- protonolysis reaction SiH2ClNH2(g) + NH3(g) → SiH2(NH2)2(g) + HCl(g): transition-state theory with Eckart tunneling on PBE0-D3(BJ)//ωB97X-D3(BJ) (remark: the same calculation in ωB97M-V missed its lab check on rates) log10 of the rate constant in cm³ molecule⁻¹ s⁻¹ (100 °C, high-pressure limit) -18.3, log10 of the rate constant in cm³ molecule⁻¹ s⁻¹ (200 °C, high-pressure limit) -17.3, log10 of the rate constant in cm³ molecule⁻¹ s⁻¹ (300 °C, high-pressure limit) -16.6, log10 of the rate constant in cm³ molecule⁻¹ s⁻¹ (400 °C, high-pressure limit) -16.1
- the gas-phase silylation Rh(CH2CHCH2)3 + Si2Cl6 → Rh(CH2CHCH2)2(SiCl3) + SiCl3CH2CHCH2: transition-state theory with Eckart tunneling on PBE0-D3(BJ)//ωB97X-D3(BJ) (remark: not checked against measurements; part of the path wasn't followed, so the barrier may be higher) log10 of the rate constant in cm³ molecule⁻¹ s⁻¹ (100 °C, high-pressure limit) -33.1, log10 of the rate constant in cm³ molecule⁻¹ s⁻¹ (200 °C, high-pressure limit) -29.6, log10 of the rate constant in cm³ molecule⁻¹ s⁻¹ (300 °C, high-pressure limit) -27.3, log10 of the rate constant in cm³ molecule⁻¹ s⁻¹ (400 °C, high-pressure limit) -25.6
- the gas-phase ligand exchange SnH2(CH3)2 + SiH4 → SnH3(CH3) + SiH3CH3: transition-state theory with Eckart tunneling on ωB97M-V//ωB97X-D3(BJ) (remark: not checked against measurements) log10 of the rate constant in cm³ molecule⁻¹ s⁻¹ (100 °C, high-pressure limit) -50.7, log10 of the rate constant in cm³ molecule⁻¹ s⁻¹ (200 °C, high-pressure limit) -42.7, log10 of the rate constant in cm³ molecule⁻¹ s⁻¹ (300 °C, high-pressure limit) -37.5, log10 of the rate constant in cm³ molecule⁻¹ s⁻¹ (400 °C, high-pressure limit) -33.8
- gas-phase protolysis Sc(Me-amd)Cp2 + HCl → ScCp2Cl + HMe-amd, HMe-amd: N,N'-dimethylacetamidine, Me-amd: N,N'-dimethylacetamidinate: transition-state theory with Eckart tunneling on ωB97M-V//ωB97X-D3(BJ) (remark: this method missed its lab check on rates; overstated, as the saddle lies below the reactants) log10 of the rate constant in cm³ molecule⁻¹ s⁻¹ (100 °C, high-pressure limit) -13.7, log10 of the rate constant in cm³ molecule⁻¹ s⁻¹ (200 °C, high-pressure limit) -13.9, log10 of the rate constant in cm³ molecule⁻¹ s⁻¹ (300 °C, high-pressure limit) -14.1, log10 of the rate constant in cm³ molecule⁻¹ s⁻¹ (400 °C, high-pressure limit) -14.2